Simulation summary

Formula  System  Theory  Remark  Result
CH$_{4}$ on an otherwise clean Mo(110) surface  non-dissociative adsorption, θ = 0.89 nm⁻²  r²SCAN+rVV10  this method missed its lab check  adsorption energy (negative if bound) -0.18 eV
Si(001)-(2×1):H with non-rebonded SB steps  reaction SiH4(g) + H* → SiH3* + H2(g) (exchange with a surface group; the molecule's Si atom gives one of its own H atoms to the leaving group, and takes the surface's) at a surface Si atom at a step's edge, surface supercell of 4.73 nm²  RPBE//r²SCAN+rVV10  not checked against measurements; a lower path may exist  activation barrier (from the adsorbed state) 2.24 eV; transition-state energy (relative to the separated reactants) 2.38 eV; reverse barrier (from the adsorbed products) 2.06 eV; overall barrier (largest rise from any state to a later one, desorption included) 2.38 eV
beta-trisilicon tetranitride  Si antisite on the N site adjacent to Mg at the Si position, charge 0, Cs symmetry, local vibrational mode: the only one, mostly of atoms other than the defect's Si, in a phonon gap  HSE06 at r²SCAN's lattice  its lab check passed, but had no case like this  harmonic wavenumber 805 cm-1
4H-carborundum  Na at the Si position, 4H phase, k-type Si position, uncharged defect, 3 unpaired e⁻  r²SCAN + T-matrix  not checked against measurements; leaves out scattering by the defect's spin or reorientation; the change in the bonds probably reaches beyond the atoms calculated  resonant phonon-scattering frequency 5.1 THz
F adatom on fcc Ir(110), one per surface cell  periodic surface cell of 125 Å²  LAK + Boltzmann transport  the same calculation in r2SCAN missed its lab check  diffuseness 1 - p of electron scattering (share of drift momentum lost, 0 if specular) 0.553; added resistivity times thickness per surface of a thick film (averaged over current directions) 3.92 μΩ cm nm; added resistivity times thickness per surface of a thick film (current along [1-10]) 2.81 μΩ cm nm; added resistivity times thickness per surface of a thick film (current along [001]) 5.02 μΩ cm nm; diffuse-scattering cross-section per defect 8.7 Å²; rise in resistivity times thickness over the clean surface's, scaled to one defect per nm² 0.61 μΩ cm nm
the gas-phase dissociative electron attachment e⁻ + BH2(CO) → BH(CO) + H⁻  -  B2GP-PLYP-D3(BJ)//ωB97X-D3(BJ)  not checked against measurements  thermochemical threshold energy at 0 K 3.30 eV
reaction Al(iPr-amd)(CH3)* → Al(iPr-amd)* + CH3* on Al-terminated θ-CuAl2(001)  iPr-amd: N,N'-diisopropylacetamidinate  rev-vdW-DF2  this method puts whole depositions too far uphill  reaction energy (each species adsorbed separately) 0.19 eV
H interstitial in amorphous In-Ga-Zn-O (In:Ga:Zn = 5:1:6)  q = -1, hydroxyl, d(O–Zn) = 1.96 Å, d(O–Ga) = 2.15 Å, d(O–In) = 2.31 Å, d(H···O) = 1.8 Å to the next O  DFT (r2SCAN)  a learned potential made the glass; this method's wavenumbers just missed their lab check  harmonic O-H stretch wavenumber 3221 cm-1; O-H bond length 0.991 Å; Bader charge of H 0.60 e
amorphous Si$_{2}$N$_{2}$O surface model with NH$_{2}$, OH and NH groups at respective areal densities of 1.7, 3.4 and 3.4 nm⁻²  reaction N-H* + HfCl4 → N-HfCl3* + HCl, supercell area of 1.18 nm²  ωB97M-V//r²SCAN+rVV10  r2SCAN+rVV10 missed its lab check on barriers; a lower path may exist; its edge-sharing tetrahedra may be unusually reactive; one patch of a glass that a learned potential made; the slab has a lower form  transition-state energy (relative to the separated reactants) -0.24 eV
the gas-phase dissociation SiHFBr⁻ → SiFBr⁻ + H  -  ωB97M-V//ωB97X-D3(BJ)  not checked against measurements  dissociation energy at 0 K 3.20 eV
amorphous oxide with a metal composition of In:Ga:Zn = 3:1:2  O atom (bonded to 3 In; to 3 In and 1 Zn without the defect; 2.11 Å from the defect) at an O vacancy holding one H (charge -1; as H on metal; the missing O was bonded to 2 In, 1 Ga and 1 Zn; nearest metals Zn at 1.9 Å, Ga at 2.0 Å, In at 2.1 Å, In at 2.4 Å and Ga at 3.4 Å)  LAK on r²SCAN geometries  such values missed their lab check; a learned potential made the glass; it may ionize in a larger cell; metals trap two of the electrons, and in HSE06 such forms are almost never as stable as charge +1  quadrupole coupling C_Q of ¹⁷O 2.78 MHz
shorted thin-film capacitor of wurtzite-structured Al$_{0.67}$Sc$_{0.33}$N(0001) with Ti-terminated TiN(111) as top and bottom electrodes  8 cation planes thick, ordered alloy with zigzag chains of the rarer cation, at -1% biaxial strain, rock-salt TiN strained to fit the film, abrupt single-domain model, at the interface that the polarization points away from  r²SCAN+rVV10  not checked against measurements; the electrode is strained by up to 6.5%  areal density of contacts from the film's Sc to the electrode's Ti 14.8 per nm²; shortest length of contacts from the film's Sc to the electrode's Ti 2.70 Å; mean length of contacts from the film's Sc to the electrode's Ti 3.18 Å